DFT results

According to ωB97M(2) with measured sublimation enthalpies, the reaction MoO2(acac)2(g) + 9 H2(g) → Mo(s) + 5 C2H4(g) + 6 H2O(g) (acac: acetylacetonate) (remark: the same calculation in ωB97M-V missed its lab check) has an enthalpy of reaction at 298 K of 0.85 eV. At the ωB97M(2) with measured sublimation enthalpies and rev-vdW-DF2's formation energy of the solid level, the reaction 2 CoCp(CO)2(g) + 5 Al(CH3)3(g) + 15/2 H2(g) → Co2Al5(s) + 2 CH3CHCH2(g) + 2 C2H4(g) + 4 CO(g) + 10 CH3(g) + 5 CH4(g) (remark: the same calculation in ωB97M-V missed its lab check) shows an enthalpy of reaction at 298 K of 16.11 eV. At the CCSD(T) with measured sublimation enthalpies level, the reaction Ru(CH2CHCHCH2)(PhEt)(g) + 12 (CH3)2NNH2(g) → Ru(s) + 12 CH3NCH2(g) + 12 HCN(g) + 20 H2(g) (PhEt: ethylbenzene) shows an enthalpy of reaction at 298 K of 13.97 eV. At the CCSD(T) with measured sublimation enthalpies and rev-vdW-DF2's formation energy of the solid level, the reaction 3 Rh(C2H4)2Cp(g) + 8 SiH2I2(g) → Rh3Si4(s) + 3 CpH(g) + 4 SiI4(g) + 6 C2H4(g) + 13/2 H2(g) shows an enthalpy of reaction at 298 K of -5.29 eV.